Compound & Space group & Method & Computed E$_{gap}$ [eV] \\
\hline
TiSnCl$_{6}$ & R$\bar{3}$ & HSE06 & 1.91 \\